First-principles data

Formula  Symmetry  System  Method  Remark  DOS within ~0.4 eV of EF [states/eV per atom]
V9W4  R-3m  neutral W vacancy (15-fold site), 52-atom cell  PBEsol  -  0.956
Zr3V2C5  C2/m, no. 12  N at the C position (N_C) (next to 3 V and 3 Zr), substitution level 1/15  OFR2  -  0.375
rock-salt HfC  -  -  GAM  -  0.149
Hf6C5O  C2/m, no. 12  -  HISS  doubtful  0.164
La2Co2Si  R-3m, no. 166  Al at the Co position (Al_Co), substitution level 1/14  r2SCAN+rVV10  -  0.935
MgY2Pd3Al4  P-4m2, no. 115  neutral vacant Al site (Va_Al) (site 1 of 3), 30-atom host supercell  PBEsol  -  0.559
HfRhPdSn  F-43m, no. 216  -  rev-vdW-DF2  -  0.596
ZrRu2SiGe  I4mm, no. 107  -  AM05  -  0.473